Simulation summary

formula, space group, functional, volume [Å³/atom]
Li2TeSeO6F2, Cm, r²SCAN+D3(BJ), 13.9
orthorhombic YGe3, "Cmcm, orthorhombic", HISS, 20.4
triclinic MnPtSe4, "P-1, triclinic", r²SCAN+rVV10, 21.2
ZrMoCo4, F-43m, r²SCAN+rVV10, 12.4